DFT results

CoPdPt2Si4 (Pm)
functional: DFT-PBEsol
mean distance from the Co site to its 10 nearest neighbours: 2.545 Å

Co3PdGe2Si2 (Pm)
functional: DFT-PBEsol
mean distance from the Co site to its 10 nearest neighbours: 2.533 Å

CoZrGe2Si2 (C2)
functional: DFT-PBEsol
mean distance from the Co site to its 10 nearest neighbours: 2.731 Å